DFT results

Task: estimate the hybrid DFT (HSE06) result for a sheet of PbGe$_{2}$Br$_{6}$ (C2/m) (2-layer).
Answer: E$_{vac}$ − E$_{CBM}$ 3.99 eV

Task: estimate the hybrid DFT (HSE06) result for the (1 0 0) surface of Mg$_{2}$PtAg$_{3}$O$_{6}$ (C2/m) (7.6 Å slab).
Answer: near-Fermi-level density of states (DOS, window half-width ≈ 0.2 eV) 0.279 states/eV per atom